Calculated properties

Compound, Symmetry, Case, Functional, Distance from In to its farthest first-shell neighbor [Å], Average transverse strain [%]
InGaN2, Cm, -1.6% uniaxial strain along [100], GGA-PBE, 2.202, 0.433